DFT results

Calculations on the gas-phase reaction ZrCl3(dmae) → ZrCl3 + dmae (dmae: 2-dimethylaminoethoxo) with a collision-limit estimate on CCSD(T)//PBE0-D3(BJ) (remark: not checked against measurements) yield an upper limit of log10 k∞ (k∞ in s⁻¹) at 200 °C of -41.5, an upper limit of log10 k∞ (k∞ in s⁻¹) at 300 °C of -30.7 and an upper limit of log10 k∞ (k∞ in s⁻¹) at 400 °C of -23.1. Calculations on wurtzite AlN with Sc on 16.7% of the cation sites ((0001) film at -2% biaxial strain, one quasi-random Al40Sc8N48 cell, single domain) with LDA (remark: not checked against measurements) yield an effective piezoelectric coefficient d33,f of a clamped film along the film normal of 4.84 pm/V. With rev-vdW-DF2//r²SCAN+rVV10, we obtain for the reaction C2H2(g) → C2H2* (addition to dangling bonds; one C atom bonds to each site) at the two atoms of one dimer (bare Si and bare Si) on clean Si(001)-2×1 (2.36 nm² cell) (remark: not checked against measurements; one of the step's bonds has already formed) an energy of adsorption before reaction, with negative values for bound states of -0.62 eV. With r2SCAN, we obtain for an O atom (bonded to 2 In and 1 Zn; to 2 In and 2 Zn without the defect; 3.69 Å from the defect) at an O vacancy holding one H (charge -1; as H on metal; the missing O was bonded to 2 In and 1 Zn; nearest metals Zn at 1.4 Å, Ga at 1.5 Å, In at 2.4 Å, Zn at 2.9 Å and Zn at 3.5 Å) in amorphous InGaZnO4 cooled from the melt at 3 K/ps (remark: such values missed their lab check; a learned potential made the glass; metals trap two of the electrons, and in HSE06 such forms are almost never as stable as charge +1; the sign means little, as η is near 1) a ¹⁷O C_Q of -3.08 MHz and an EFG tensor asymmetry of 0.97.